Formula & System & Theory & Zr partial atomic charge (IAO) [e] & Intrinsic atomic orbital charge on the citrate ligand [e] & Average H2O ligand charge (IAO) [e] & IAO partial charge of the most positively charged hydrogen atom [e] \\
\hline
aqueous [Zr(C6H5O7)(H2O)5]⁺ & square antiprismatic, singlet, ligand bound by 1 alcohol O and 2 carboxyl O, protonated at carboxyl O; ligand, in any protonation state: citrate & ωB97M-V/SMD//B3LYP-D4 with no outer waters & 1.77 & -1.72 & 0.19 & 0.443 \\